Simulation summary

At the DFT (r2SCAN) level, the (010) surface of Pt5Cu in Cmmm (17.4 Å film) shows a mean NN distance of 2.703 angstrom, a film thickness (nucleus to nucleus) of 15.44 angstrom and a smallest interatomic separation of 2.684 angstrom.

At the DFT (PBEsol) level, Cd substituting for Ca in CaFeCoC2 in I-4m2 (1 in 5) shows a density of states within about 0.4 eV of the Fermi energy of 0.410 states/eV per atom.

According to SG4, Pd6CuBi in #123 has a density of states within about 0.4 eV of the Fermi energy of 0.934 states/eV per atom.

At the DFT (r2SCAN) level, In8PAs3Sb4 in Cm shows a length of lattice vector a of 7.722 angstrom, a cell length b of 4.460 angstrom and a c-axis lattice parameter of 29.32 angstrom.

According to HISS, a S_{F} center in SrMoF6 in #225 (1/24 substitution) has a cell spin magnetic moment of 7 μB and a highest spin magnetic moment among all atomic sites of 1.309 μB.

According to DFT (r2SCAN), Ba3Sr5Mg in #44 has a mean nearest-neighbour (NN) distance of strontium for a coordination number of 14 of 4.403 angstrom.

According to hybrid DFT (HSE06), a Br_{N} center in layered hexagonal MgMoN2 (1/16 substitution) has a calculated largest spacing between adjacent energy levels near the Fermi level of 0.345 eV and a calculated gap between the highest occupied and lowest unoccupied levels of 0.000 eV.

At the hybrid DFT (HSE06) level, a neutral V_{O} center (1-fold site) in FeSO4 in #62 (supercell of 48 atoms) shows a calculated largest spacing between adjacent energy levels near the Fermi level of 3.637 eV, a calculated gap between the highest occupied and lowest unoccupied levels of 3.637 eV, a cell spin magnetic moment of 32 μB and a highest spin magnetic moment among all atomic sites of 3.574 μB.

At the r²SCAN+rVV10 level, a N_{O} center in rhombohedral double perovskite Ba2LaIrO6 (1/18 substitution) (remark: doubtful: it includes the strain energy of another functional's geometry) shows an energy of substitution of 3.85 eV.

According to vdW-DF, the FeGeO3 clinopyroxene(110) surface (film thickness 13.0 Å) has a highest spin magnetic moment among all atomic sites of 3.611 μB.

According to DFT (LDA), HfSnPtS6 in #156 has a calculated largest spacing between adjacent energy levels near the Fermi level of 0.721 eV and a calculated gap between the highest occupied and lowest unoccupied levels of 0.721 eV.

According to DFT (PBEsol), a neutral Cd_{Te} center (site 4 of 4) in ordered Cd0.25Zn0.75Te in #160 (32-atom supercell, referenced to the pure elements) has a defect formation energy of 2.96 eV.

At the SevenNet-0 (machine-learned potential) level, NbV3O8 in #12 (remark: doubtful: the cell and its end members may not have kept one structure) shows an excess enthalpy over a mechanical mixture of Cmcm VO2 and Cmcm NbO2 of -31.4 meV per atom.

According to hybrid DFT (HSE06), the (110) surface of TiMnIrSn in F-43m (6.5 Å film) (remark: doubtful) has a calculated bandgap of 0.00 eV.

According to DFT (LDA), a Pd_{Ni} center in Pt3NiCuAl3 in #146 (1/4 substitution) has a density of states within about 0.4 eV of the Fermi energy of 0.412 states/eV per atom.

At the hybrid DFT (HSE06) level, a Pt_{Pd} center (site 3 of 4) in TiPd9Al2 in #123 (1/36 substitution) shows an energy of substitution of -0.07 eV.

According to DFT (r2SCAN), ordered Sc4AsSe0.5S2.5 in #71 has a mean nearest-neighbour (NN) distance of sulfur for a coordination number of 6 of 2.660 angstrom.

According to DFT (r2SCAN), a neutral V_{C} center (next to 6 Hf) in HfZrCS in #164 (supercell of 32 atoms) has an average displacement of first-nearest-neighbor atoms away from the defect site of 0.057 angstrom and a maximum change in position of a host atom of 0.059 angstrom.

At the hybrid DFT (HSE06) level, a neutral V_{Nb} center in a sheet of NbSn2S6 (supercell of 36 atoms) shows a density of states within about 0.4 eV of the Fermi energy of 0.309 states/eV per atom.

At the hybrid DFT (HSE06) level, a neutral Al vacancy in KAlC2O6 in R-3 (40-atom cell, from the pure elements) (remark: doubtful: it includes the strain energy of another functional's geometry) shows a defect formation energy of 14.46 eV.

At the DFT (r2SCAN) level, CaMgSi2P4 in #82 (remark: doubtful) shows a conduction-band effective mass of 0.31 m₀.

According to HSEsol, the (010) surface of Ti2Al in Pnma (9.0 Å film) has a calculated bandgap of 0.00 eV.

At the PBEsol+D3 level, the ordered CsCl0.75Br0.25(100) surface in #139 (film thickness 3.5 Å) shows an electron affinity of 1.04 eV.

At the hybrid DFT (HSE06) level, the La3Cu(100) surface in #44 (film thickness 5.4 Å) shows a calculated bandgap of 0.00 eV.